DFT results

r2SCAN meta-GGA run on ScZr [Pm-3m] finished: formation energy = 0.2 eV/atom
r²SCAN+rVV10 run on Pt2H [Cm] finished: average volume per atom = 12 A^3/atom
r²SCAN+rVV10 run on Ba2HfS4 [I4/mmm] finished: mass density = 5.06 g/cm^3, cohesive energy of the solid = 5.61 eV/atom
r2SCAN meta-GGA run on Li2In [Cmcm] finished: mass density = 3.83 g/cm^3, energy relative to competing phases = -12 meV atom⁻¹, cohesive energy of the solid = 2.21 eV/atom, density of states at the Fermi energy = 0.24 per eV per atom
linear response in PBEsol run on BaCa2PtAu3 [Imm2] finished: electron-phonon coupling strength = 0.31
r²SCAN, of the electrons alone, at long wavelengths run on Na2ScIO6 [R-3] finished: refractive index n = 1.903, refractive index anisotropy (Δn) = 0.009
a learned potential, harmonic, on a structure that the potential relaxed and DFT didn't run on Rh3Te4 [C2/m], element: Te finished: MLIP-predicted lowest ω_opt(Γ) (< 0 if imaginary) = 64 1/cm, maximum phonon frequency at Γ from a machine-learned interatomic potential (no NAC) = 267 1/cm, lowest vibrational wavenumber among modes that double the unit cell (machine-learned force field, negative when imaginary) = 40 1/cm, most negative phonon frequency (MLIP, 0 if no imaginary modes) = 0 1/cm, phonon ω_max (MLIP) = 270 1/cm, MLIP-predicted mean phonon wavenumber = 159 1/cm
r²SCAN, of the electrons alone run on LiBF4 [I41/a] finished: refractive index n = 1.334, refractive index anisotropy (Δn) = 0.014
r²SCAN+rVV10 run on YScBrCl2 [C2/m] finished: formation energy = -2.0 eV/atom
DD-r²SCANH with spin-orbit coupling run on Ca3BiBr3 [Pm-3m] finished: calculated E_gap = 2.5 eV
HSE06 hybrid DFT run on PtGeS [Pca21] finished: calculated minimum direct band gap = 2.01 eV, mass density = 9.83 g/cm^3, energy relative to competing phases = -173 meV atom⁻¹
r2SCAN meta-GGA run on Hg8Sb3O4F15 [P-1] finished: mass density = 6.72 g/cm^3, energy relative to competing phases = 33 meV atom⁻¹, cohesive energy of the solid = 2.88 eV/atom